Calculated properties

* Pd7Cu4Zn in P-3m1: r²SCAN states at the Fermi level per eV per atom of its element (Pd 4d) 0.37, states at the Fermi level per eV per atom of its element (Cu 3d) 0.14, states at the Fermi level per eV per atom of its element (Zn 3d) 0.005
* SrBe13 intermetallic in Fm-3c, No. 226: r²SCAN states at the Fermi level per eV per atom of its element (Sr 4d) 0.24
* potassium silver bromide (KAg2Br4) in C2/c, No. 15: r2SCAN+rVV10 states at the Fermi level per eV per atom of its element (Ag 4d) 0.72, states at the Fermi level per eV per atom of its element (Br 4p) 0.81
* Ta2RuRh in I4/mmm: r²SCAN states at the Fermi level per eV per atom of its element (Ta 5d) 1.19, states at the Fermi level per eV per atom of its element (Ru 4d) 0.57, states at the Fermi level per eV per atom of its element (Rh 4d) 0.73
* yttrium palladium antimonide (YPd7Sb2) in I4/mmm, No. 139: r²SCAN states at the Fermi level per eV per atom of its element (Y 4d) 0.39, states at the Fermi level per eV per atom of its element (Pd 4d) 0.23, states at the Fermi level per eV per atom of its element (Sb 5s) 0.039, states at the Fermi level per eV per atom of its element (Sb 5p) 0.58
* Ba2NpRuO6 in Fm-3m: r2SCAN+U states at the Fermi level per eV per atom of its element (Ba 5d) 0.031, states at the Fermi level per eV per atom of its element (Np 6d) 0.073, states at the Fermi level per eV per atom of its element (Np 5f) 0.23, states at the Fermi level per eV per atom of its element (Ru 4d) 1.31, states at the Fermi level per eV per atom of its element (O 2p) 0.066
* Pt5AgZn4 intermetallic in P4/mmm, No. 123: r²SCAN states at the Fermi level per eV per atom of its element (Pt 5d) 0.22, states at the Fermi level per eV per atom of its element (Ag 4d) 0.081, states at the Fermi level per eV per atom of its element (Zn 3d) 0.009
* Ta6W2Mo intermetallic in C2/m, No. 12: r²SCAN states at the Fermi level per eV per atom of its element (Ta 5d) 0.82, states at the Fermi level per eV per atom of its element (W 5d) 0.50, states at the Fermi level per eV per atom of its element (Mo 4d) 0.50
* Ca8RhPd2 intermetallic in Cm, No. 8: r²SCAN states at the Fermi level per eV per atom of its element (Ca 3d) 0.41, states at the Fermi level per eV per atom of its element (Rh 4d) 0.22, states at the Fermi level per eV per atom of its element (Pd 4d) 0.067
* gallium vanadium oxide (GaVO2) in C2/m, No. 12: r2SCAN+U states at the Fermi level per eV per atom of its element (Ga 4s) 0.046, states at the Fermi level per eV per atom of its element (Ga 4p) 0.071, states at the Fermi level per eV per atom of its element (V 3d) 0.067, states at the Fermi level per eV per atom of its element (O 2p) 0.013
* strontium vanadium ruthenium arsenide (SrVRuAs2) in I-4m2, No. 119: r²SCAN states at the Fermi level per eV per atom of its element (Sr 4d) 0.090, states at the Fermi level per eV per atom of its element (V 3d) 0.72, states at the Fermi level per eV per atom of its element (Ru 4d) 0.61, states at the Fermi level per eV per atom of its element (As 4s) 0.013, states at the Fermi level per eV per atom of its element (As 4p) 0.12
* Zr5Pd intermetallic in P4/mmm, No. 123: r²SCAN states at the Fermi level per eV per atom of its element (Zr 4d) 0.99, states at the Fermi level per eV per atom of its element (Pd 4d) 0.25